Computed values

Crystal, Symmetry, Case, Method, Remark, Conduction-band effective mass [mₑ]
CsRbH2Te2, Pm, 1 + 1 superlattice, HSE06, -, 0.37
orthorhombic Sr₂SiGeO₆, Pmma, 2/2 superlattice, r2SCAN, -, 0.27
β-cristobalite-type GeO2, I-42d, -, HSE06, -, 0.48
tetragonal Cs₂CaMgSb₂, P4̄m2, -, r2SCAN, -, 0.22
monoclinic MgSnSbAs, Cc, -, PBEsol, doubtful: the gap is so narrow that the bands may be inverted, 0.04
tetragonal gadolinium(III) arsenate, I4₁/amd, -, PBEsol+U, -, 0.44
Rb2TeSeS4, P1, -, PBEsol, -, 0.87
tetragonal BeHgGe₂As₄, I4̄, -, r2SCAN, -, 0.04
monoclinic K₄Sn₂Ge₂As₂SbP, Cm, 1/1 superlattice, r2SCAN, -, 0.19
A-type lutetium(III) oxide, P3̄m1, -, AK13, -, 0.62
MgSiSb2, I-42d, -, TPSS, doubtful, 0.36
monoclinic bismuth orthoniobate, P2/c, -, r2SCAN, -, 1.25
tetragonal MgPbP₂, I4̄2d, -, rSCAN, -, 0.10
tetragonal YScN₂, P4/mmm, 1/1 superlattice, r2SCAN, doubtful, 0.23
tetragonal barium hydride iodide, P4/nmm, -, LDA, -, 0.43
Ba3STe2, P-3m1, -, WC, -, 0.31
Ca2Mg4Se3S3, P2/c, 2 + 2 superlattice, SCAN, doubtful, 0.47
cubic boron monoarsenide, -, -, GFN1-xTB (tight binding), -, 0.35
monoclinic CsRbC₂N₂, Pc, 2/2 superlattice, PBEsol, -, 0.79
trigonal YLuH₂ClI₃, P3m1, 1/1 superlattice, LDA, -, 0.79
tetragonal Bi₂VSbO₈, I4̄, 1/1 superlattice, r2SCAN, -, 2.36
Mg3ZnSeSTe2, Pmm2, 1 + 1 superlattice, LDA, -, 0.17
orthorhombic RbTlF₂, Pmmn, 2/2 superlattice, LDA, doubtful, 0.55
Ag2Au2SnGeO4, C2, 1 + 1 superlattice, PBEsol, -, 0.50